DFT results

Nb<sub>5</sub>CrMn<sub>4</sub> in P4/mmm by r2SCAN => site-projected magnetic moment of Cr 1.00 μ_B
LaZn<sub>2</sub>Ga<sub>4</sub> in Cmmm by r2SCAN => ρλ along the worst axis 26.2 ×10⁻¹⁶ Ω m²
Sc<sub>4</sub>NiRh<sub>2</sub>Pd in R-3m by r2SCAN => lightness in the CIE L*a*b* color space 69, redness (a*) 11, CIE 1976 b* coordinate 12, metric chroma C*<sub>ab</sub> 17
Zr<sub>2</sub>BCl<sub>2</sub> in R-3m by r²SCAN+rVV10 => average net Bader charge per Zr atom 1.80 e, average net Bader charge per B atom -2.14 e, average net Bader charge per Cl atom -0.73 e
BaIrSb in P2<sub>1</sub>3 by r²SCAN+rVV10 => volume-specific absorption cross-section σ<sub>abs</sub>/V of a small sphere in H₂O (400–700 nm) 19 μm²/μm³, volume-specific absorption cross-section σ<sub>abs</sub>/V of a small sphere in H₂O (700–1350 nm) 6.2 μm²/μm³
ScMnAl<sub>5</sub> in P4/mmm by r2SCAN => cell volume per atom 16.9 Å³/atom
Pt<sub>2</sub>AgSi<sub>4</sub> in R-3m by r2SCAN => ρλ along the worst axis 37.1 ×10⁻¹⁶ Ω m²
Mg<sub>3</sub>PdPt<sub>2</sub>In<sub>3</sub> in P-62m by r2SCAN => interband contribution to ε<sub>2</sub> at 3 eV 7.8, interband contribution to ε<sub>2</sub> at 5 eV 5.5
GaGeO<sub>3</sub> in P-31m by r2SCAN => elastic tensor component C<sub>11</sub> 288 GPa, elastic tensor component C<sub>12</sub> 100 GPa, elastic tensor component C<sub>13</sub> 73.0 GPa, elastic tensor component C<sub>33</sub> 192 GPa, elastic tensor component C<sub>44</sub> 41.5 GPa, elastic tensor component C<sub>15</sub> -17.2 GPa
RbK2Au3P2 in R-3m by r²SCAN+rVV10 => theoretical electronic band gap 1.32 eV
Sc<sub>2</sub>PtGe<sub>2</sub> in P4/mbm by r2SCAN => electric field gradient (EFG) V<sub>zz</sub> at scandium nuclei -2.09 ×10²¹ V/m², quadrupole asymmetry parameter for scandium 0.38, absolute value of eQV_zz/h at the scandium nucleus 11.1 MHz, maximum scandium nuclear quadrupole resonance (NQR) frequency 2.34 MHz, electric field gradient (EFG) V<sub>zz</sub> at germanium nuclei -10.0 ×10²¹ V/m², quadrupole asymmetry parameter for germanium 0.56
BaYCuTeSe<sub>2</sub> in Cmcm by r²SCAN+rVV10 => a-axis hole effective mass 0.24 m0, m*<sub>h</sub>,∥c 0.86 m0, hole mass along the b-axis 2.5 m0
Ba<sub>2</sub>TiIrO<sub>6</sub> in Fm-3m by r2SCAN => volume scaling exponent of the magnetic moment 0.28, bulk modulus (K) 187 GPa
Ni<sub>5</sub>Ru in Cmmm by r2SCAN => closest Ni–Ni contact distance 2.47 angstrom, minimum Ni–Ru interatomic distance 2.51 angstrom
Ca5Au2Sn in I4/mcm by r2SCAN => N(E<sub>F</sub>) including spin-orbit coupling 0.55 per eV per atom
Ba<sub>2</sub>Cu<sub>2</sub>Se<sub>2</sub>S in C2/m by HSE06 => theoretical electronic band gap 1.97 eV
Cs2RbPu3F12 in R-3m by r²SCAN+U => saturation magnetization 0.40 T
LaMnSi<sub>2</sub> in Cmcm by r2SCAN => mean interband ε″ (800–2500 nm) 34
BaGe<sub>2</sub>F<sub>6</sub> in C2/c by HSE06 => theoretical E<sub>g</sub>^dir 5.87 eV, theoretical band gap with SOC 5.73 eV
LiAuI2 in R-3m by r²SCAN shifted to the HSE06 gap+SOC => direct absorption onset at α = 1 μm⁻¹ 3.64 eV, theoretical absorption onset energy minus bandgap 0.80 eV, direct absorption onset at α = 10 μm⁻¹ 4.34 eV, coefficient of direct absorption for 589 nm light 0.00 per μm, η<sub>max</sub> of an ideal 0.5 μm thick solar cell (direct transitions only) 1.1 %
SrZnFe(PO4)2 in P-1 by r²SCAN+U => elastic tensor component C<sub>11</sub> 159 GPa, elastic tensor component C<sub>12</sub> 70.4 GPa, elastic tensor component C<sub>13</sub> 67.0 GPa, elastic tensor component C<sub>22</sub> 112 GPa, elastic tensor component C<sub>23</sub> 64.9 GPa, elastic tensor component C<sub>33</sub> 148 GPa
MnCo2Ga4 in P4/mmm by r2SCAN => cell volume per atom 13.7 Å³/atom
BaLa2CuS4 in Cmcm by r²SCAN+rVV10 => per-atom electron population of the occupied Ba(5p) states 6.0, centre of gravity of the occupied Ba 5p states with respect to the Fermi energy -14.90 eV, per-atom electron population of the occupied La(5d) states 2.0, per-atom electron population of the occupied La(4f) states 0.2, centre of gravity of the occupied La 4f states with respect to the Fermi energy -3.56 eV, per-atom electron population of the occupied Cu(3d) states 9.7
Ni<sub>3</sub>Cu<sub>2</sub> in R-3m by r2SCAN => ρλ along the worst axis 8.00 ×10⁻¹⁶ Ω m², current spin polarisation P 37 %